| compound | system | theory | peak magnitude of the restoring force acting on the H recoil [eV/Å] | upward displacement of the H atom at maximum force [Å] | polar ejection angle θ as the H clears the surface [deg] | lateral translational energy of H upon detachment from the surface [eV] | lattice kinetic energy as the departing H atom clears the slab [eV] | largest substrate-atom displacement u_max at the instant the emitted H gets clear [Å] |
|---|---|---|---|---|---|---|---|---|
| (100) face of Si0.5Ge0.5, 2×1 reconstructed and covered with one hydrogen per dimer atom, after gaining 2.4 HF units per square nanometer | recoil ejection of H from the surface, single trajectory, H bonded to 1 surface Ge atom and 1.66 Å lower than the highest atom, given 3.349 eV of kinetic energy along the outward normal, 1.22 nm² supercell, T = 0 K | r2SCAN molecular dynamics | 2.70 | 0.53 | 31 | 0.05 | 0.02 | 0.05 |
| bare low-quartz SiO2(0001), reconstructed with surface siloxane bridges, plus 3.5 added HCl per nm² | recoil ejection of H from the surface, 5.906 eV H recoil perpendicular to and away from the surface, outermost site, 1 H–O surface bond, cell area 1.44 nm², 0 K, one run | r2SCAN molecular dynamics | 6.08 | 0.44 | 32 | 0.10 | 0.08 | 0.16 |